α-Ga2O3 (R-3c) with Ti on 6.25% of the Ga sites (2.6×10²¹ cm⁻³), periodic array of neutral dopants, at the undoped r2SCAN lattice, site symmetry 1, no spin-orbit coupling by TASK on r2SCAN geometries (remark: not checked against measurements; another form is close in energy, and other methods may prefer it) → calculated mean energy of the majority-spin Ti d level in the gap (above the valence band edge) 4.26 eV, calculated bottom of the majority-spin Ti d level in the gap (above the valence band edge) 4.25 eV, calculated top of the majority-spin Ti d level in the gap (above the valence band edge) 4.27 eV, filling of the majority-spin Ti d level in the gap 100 %, share on Ti of the majority-spin Ti d level in the gap 88 %